Task: estimate the PBE0-D3(BJ)/SMD//B3LYP-D4 result for the cleavage of the Si–N bond in the silicon nitride model cluster Si(NH2)2(OH)-N(SiH3)2 by aqueous OH⁻ in the presence of N(CH3)4⁺ (associative mechanism, 3 additional explicit waters, preformed etchant complex at 1 mol/L) (remark: this method missed its lab check; ωB97M-V's Si-N barriers are far below those from measured etch rates).
Answer: ΔG‡ at 25 °C (maximum rise in G from the reactants or any prior minimum) 65.6 kJ/mol and log10(k_Eyring/s⁻¹) per bond at 25 °C with 1 mol/L pre-associated etchant 1.3

Task: estimate the LC-ωPBE-D3(BJ)/SMD//B3LYP-D4 result for the reaction of HF with SiF3–OSiH3 (model compound for SiO2) that cleaves the Si–O linkage in aqueous solution (6 additional explicit water molecules, 1 M etchant, associative mechanism) (remark: this method missed its lab check; rough, as its top isn't a saddle).
Answer: ΔG‡ at 25 °C (maximum rise in G from the reactants or any prior minimum) 34.1 kJ/mol and log10 of the pseudo-first-order Eyring rate constant per bond in s⁻¹ at 25 °C and 1 mol/L etchant 6.8

Q: What does ωB97M-V/C-PCM//B3LYP-D4 give for water-induced Ti–O bond scission in aqueous Ti(OH)3-OTi(OH)3 (a molecular model of TiO2) (hydrolysis in pure H₂O, 2 explicit waters in addition to the reactants) (remark: this method missed its lab check; the metal has fewer neighbors than in many solids, so may react far more easily than its film; the metal may hold too few waters; ωB97M-V's barriers on metals are below measured ones; forms with a further bridge, which can be much lower, were left out)?
A: The ΔG‡ at 25 °C (maximum rise in G from the reactants or any prior minimum) is 39.0 kJ/mol and the log10(k_Eyring/s⁻¹) per bond at 25 °C in pure water is 6.0.

Task: estimate the r2SCAN-D4/SMD//B3LYP-D4 result for aqueous HO2⁻ oxidizing the Si-Si bond of the SiGe model cluster SiF3-Si(SiH3)(GeH3)2 (stepwise oxidation mechanism, 3 additional explicit waters, etchant concentration 1 mol/L) (remark: this method missed its lab check).
Answer: ΔG‡ at 25 °C (maximum rise in G from the reactants or any prior minimum) 24.0 kJ/mol and log10 of the pseudo-first-order Eyring rate constant per bond in s⁻¹ at 25 °C and 1 mol/L etchant 8.6

Q: What does r2SCAN-D4/SMD//B3LYP-D4 give for the aqueous cleavage of the Si-H bond of Si(OSiH3)(SiH3)2-H (a cluster model of silicon's native oxide) by F⁻ with NH4⁺ (3 further explicit waters, etchant at 1 mol/L, its parts already together, associative path) (remark: this method missed its lab check)?
A: The ΔG‡ at 25 °C (maximum rise in G from the reactants or any prior minimum) is 59.8 kJ/mol and the log10(k_Eyring/s⁻¹) per bond at 25 °C with 1 mol/L pre-associated etchant is 2.3.

Q: What does DLPNO-CCSD(T)/CBS//B3LYP-D4 plus ωB97M-V/SMD solvation give for the aqueous cleavage of the Si-Si bond of SiF3-SiH2BH3⁻ (a cluster model of boron-doped silicon) by F⁻ (3 further explicit waters, etchant at 1 mol/L, associative path) (remark: this method missed its lab check; continuum solvation is poor at so high a charge; a lower path may exist)?
A: The ΔG‡ at 25 °C (maximum rise in G from the reactants or any prior minimum) is 140.1 kJ/mol and the log10 of the pseudo-first-order Eyring rate constant per bond in s⁻¹ at 25 °C and 1 mol/L etchant is -11.8.

Q: What does PBE0-D3(BJ)/SMD//B3LYP-D4 give for hydrolysis of the Si–Si bond in the SiGe cluster model SiF3-Si(SiH3)(GeH3)2 in aqueous solution (microsolvated by 3 additional waters, in pure water, associative channel) (remark: this method missed its lab check)?
A: The ΔG‡ at 25 °C (maximum rise in G from the reactants or any prior minimum) is 71.3 kJ/mol and the log10(k_Eyring/s⁻¹) per bond at 25 °C in pure water is 0.3.

Task: estimate the ωB97M-V/SMD//B3LYP-D4 result for the aqueous oxidation of the Si-Si bond of Si(OH)3-SiH2BH3⁻ (a cluster model of boron-doped silicon) by H2O2 (+3 explicit H2O, 1 M etchant, 1-step oxidation) (remark: this method missed its lab check).
Answer: ΔG‡ at 25 °C (maximum rise in G from the reactants or any prior minimum) 124.4 kJ/mol, log10 of the pseudo-first-order Eyring rate constant per bond in s⁻¹ at 25 °C and 1 mol/L etchant -9.0 and per-bond log_10(k_TST/L mol⁻¹ s⁻¹) at 25 °C in the dilute limit -9.0

Q: What does ωB97M-V/C-PCM//B3LYP-D4 give for cleavage of the Si–O bond in Si(CH3)2(OH)-OSi(OH)3, a molecular model of low-k organosilicate glass, by aqueous H3PO4 + H3O⁺ (associative mechanism, 3 additional explicit waters, preformed etchant complex at 1 mol/L) (remark: this method missed its lab check)?
A: The ΔG‡ at 25 °C (maximum rise in G from the reactants or any prior minimum) is 102.8 kJ/mol and the log10(k_Eyring/s⁻¹) per bond at 25 °C with 1 mol/L pre-associated etchant is -5.2.

Q: What does r2SCAN-D4/SMD//B3LYP-D4 give for the aqueous cleavage of the Ge-Ge bond of Ge(OH)2-Ge on an edge of a ten-atom cage cut from germanium and capped with H, as on a (100) face (a cluster model of germanium) by F⁻ (3 additional explicit water molecules, 1 M etchant, associative mechanism) (remark: this method missed its lab check; ωB97M-V's barriers for Ge and SiGe are far above those from measured etch rates)?
A: The ΔG‡ at 25 °C (maximum rise in G from the reactants or any prior minimum) is 99.2 kJ/mol and the log10 of the pseudo-first-order Eyring rate constant per bond in s⁻¹ at 25 °C and 1 mol/L etchant is -4.6.

Task: estimate the ωB97M-V/SMD//B3LYP-D4 result for the reaction of H3PO4 with SiF3–OSi(OH)3 (model compound for SiO2) that cleaves the Si–O linkage in aqueous solution (1 additional explicit water molecule(s), etchant 1 mol/L, associative pathway) (remark: this method missed its lab check).
Answer: ΔG‡ at 25 °C (maximum rise in G from the reactants or any prior minimum) 45.9 kJ/mol, log10 of the pseudo-first-order Eyring rate constant per bond in s⁻¹ at 25 °C and 1 mol/L etchant 4.7 and per-bond log_10(k_TST/L mol⁻¹ s⁻¹) at 25 °C in the dilute limit 4.7

Task: estimate the ωB97M-V/SMD//B3LYP-D4 result for the aqueous oxidation of the Si-Si bond of SiF3-SiF3 (a cluster model of silicon) by H2O2 (3 further explicit waters, etchant at 1 mol/L, multistep oxidation) (remark: this method missed its lab check).
Answer: ΔG‡ at 25 °C (maximum rise in G from the reactants or any prior minimum) 26.6 kJ/mol and log10 of the pseudo-first-order Eyring rate constant per bond in s⁻¹ at 25 °C and 1 mol/L etchant 8.1